Simulation summary

| Formula | Case | Method | Remark | E_ads of the molecule (negative = bound) [eV] |
|---|---|---|---|---|
| TiN(100) (clean surface) | tris(acetylacetonato)iridium adsorbed, 1.78 nm² supercell | rev-vdW-DF2//r2SCAN+rVV10 | not checked against measurements; the adsorbed molecule has a nearly broken bond | -3.05 |